DFT results

* ScV2N2Br in P-6m2: PBE c33 374.1 GPa, c44 31.06 GPa, Poisson's ratio νH in the Hill approximation 0.304, longitudinal sound speed in the polycrystalline material 6.630 km/s, polycrystalline shear wave velocity 3.519 km/s, Debye temperature (elastic) 496.1 K
* ThCr2Si2-type LaPd2As2(100) surface, 6.4 Å thin film: RPBE calculated energy gap 0.0 eV [expt.: bulk LaPd2As2 (ThCr2Si2 type, collapsed tetragonal, I4/mmm): band gap = 0 eV (a metal, no gap)]
* AgCu3O2 in R-3m, neutral Va_Ag center, 24-atom cell, chemical potentials of the pure elements: PBEsol energy of formation 0.4 eV
* trinickel silicide in P4/mmm, (001) biaxial strain, ε∥ = +2%: PBE DOS within ~0.4 eV of EF 0.531 states/eV per atom